Calculated properties

At the DFT (r2SCAN) level, the (10-11) surface of rhombohedral intermetallic IrRh2In4 [No. 166] (11.5 Å film) shows a surface energy σ of 1.4 J/m².
According to DFT (r2SCAN), monoclinic Zn8S3Se2Te3 [No. 6] has a lattice parameter along the a axis of 7.015 Å, a lattice constant b of 4.063 Å and a unit-cell parameter c of 13.45 Å.
According to DFT (LDA), the (001) surface of orthorhombic MnAl2Ge (manganese aluminum germanide) [No. 63] (15.7 Å film) has a DOS near E_F (about ±0.2 eV) of 0.506 states/eV per atom and a highest spin magnetic moment among all atomic sites of 0.058 μ_B.
According to DFT (PBEsol), rhombohedral Pt3B2 (platinum boride) [No. 167] has a DOS near E_F (about ±0.4 eV) of 0.143 states/eV per atom, a modulus of rigidity (Hill average) of 90.22 GPa, a Hill-averaged Young's modulus of 243.2 GPa, a single-crystal elastic constant C11 of 401.4 GPa, a single-crystal elastic constant C12 of 235.8 GPa and a single-crystal elastic constant C13 of 226.9 GPa.
According to DFT (PBEsol), InAl4P4As [R3m] has a lowest ω_opt(Γ) (< 0 if imaginary) of 48.05 cm^-1.
At the HSE12 level, Si substituting for Ge (Si_Ge) in tetragonal La4GeAs2 [No. 122] (1 in 4) shows a DOS near E_F (about ±0.4 eV) of 0.686 states/eV per atom.
According to PET-OMAD-S+D3(BJ) (machine-learned potential), In2Te5 [Cmc21] has a bulk modulus B of 31 GPa.
According to r²SCAN0, a neutral Po interstitial (Po_i) in trigonal SrPtPoO6 [No. 149] (27-atom cell) has a calculated maximum bandgap in the neighbourhood of the Fermi energy of 2.101 eV and a calculated energy separation between the highest filled and lowest empty states of 2.101 eV.
At the hybrid DFT (HSE06) level, Se substituting for O (Se_O) (next to 1 Mo) in monoclinic VMoO5 (vanadium molybdenum oxide) [No. 8] (1 in 20) (remark: doubtful: it includes the strain energy of another functional's geometry) shows a substitution energy E_sub of 3.3 eV.
According to r²SCAN+SOC, In substituting for Sb (In_Sb) in tetragonal ScHfSb (scandium hafnium antimonide) [No. 129] (1 in 8) has a DOS near E_F (about ±0.4 eV) of 0.714 states/eV per atom.
According to HSE03, the (110) surface of tetragonal Al2SiSe [No. 122] (4.0 Å film) has an EA of 3.8 eV.
According to MACE-MPA-0 (machine-learned potential), monoclinic In3GaAl4Sb3As5 [No. 6] has a modulus of rigidity (Hill average) of 24.78 GPa, a Hill-averaged Young's modulus of 64.45 GPa, a highest Γ-point phonon frequency of the simulation cell of 330.6 cm^-1, an In3GaAl4Sb8–In3GaAl4As8 mixing energy (Pm endmembers as reference) of 17.33 meV/atom, a ν_H of 0.301 and an empirically predicted hardness H_V of 3.741 GPa.
At the DFT (r2SCAN) level, a neutral C vacancy in Nb4ZnSnC2 [P-6m2] (32-atom cell) shows a mean outward displacement of first-shell atoms from the defect site of -0.024 Å and a maximum change in position of a host atom of 0.064 Å.
At the DFT (r2SCAN) level, neutral antisite P on the Ga sublattice (P_Ga) in orthorhombic In3GaP3Sb [No. 38] (32-atom cell) shows a mean outward displacement of first-shell atoms from the defect site of 0.027 Å and a maximum change in position of a host atom of 0.168 Å.
According to DFT (r2SCAN), a neutral P interstitial (P_i) in trigonal Y3PS2 [No. 164] (24-atom cell) has a DOS near E_F (about ±0.4 eV) of 0.252 states/eV per atom.
According to PET-MAD-S 1.6 (machine-learned potential), monoclinic intermetallic NbV6Mo2 [No. 12] has a modulus of rigidity (Hill average) of 48.65 GPa, a Hill-averaged Young's modulus of 132.4 GPa, a ν_H of 0.361, a longitudinal wave velocity of the polycrystalline aggregate of 5.467 km s⁻¹, a polycrystalline transverse sound velocity of 2.549 km s⁻¹ and an elastic Debye temperature θ_D of 350.0 K.
At the TPSS level, a neutral Bi vacancy in PtAuBi2 [R-3m] (28-atom cell) shows a DOS near E_F (about ±0.4 eV) of 0.494 states/eV per atom.
At the PBEsol+DMFT level, Cu substituting for Pd (Cu_Pd) in antiperovskite Co3PdN (1 in 8) shows a largest screened d-shell local moment in the paramagnetic phase of 1.075 μ_B and a largest instantaneous d-electron local moment of 1.694 μ_B.
According to DFT (r2SCAN), rhombohedral Bi3ScO6 (bismuth scandium oxide) [No. 148] has an effective mass of electrons of 1.17 m0.
According to DFT (r2SCAN), triclinic RbSO4F [No. 2] has a lattice parameter along the a axis of 5.502 Å, a lattice constant b of 5.557 Å and a unit-cell parameter c of 7.538 Å.
According to r²SCAN+D3(BJ), a neutral S vacancy (site 2 of 5) in Hf4TiS10 [P-3m1] (45-atom cell) has a net μ_spin per cell of 1.973 μ_B and a highest spin magnetic moment among all atomic sites of 0.535 μ_B.
According to DFT (r2SCAN), the (100) surface of orthorhombic intermetallic Hf2Ga2Al [No. 43] (11.6 Å film) has a DOS near E_F (about ±0.2 eV) of 0.532 states/eV per atom.
At the DFT (PBEsol) level, tetragonal Pu4SO3F4 [No. 121] shows a ρ of 9.983 g/cc, an average distance from each atom to its closest neighbor of 2.383 Å, a lattice parameter along the a axis of 5.734 Å, a unit-cell parameter c of 11.46 Å, a mean separation ⟨d⟩ between oxygen and its 4 closest neighbors of 2.349 Å and a mean separation ⟨d⟩ between sulfur and its 4 closest neighbors of 2.529 Å.
At the optPBE-vdW level, the (100) surface of orthorhombic Ba2CdP2 (barium cadmium phosphide) [No. 36] (4.4 Å film) shows an EA of 2.0 eV.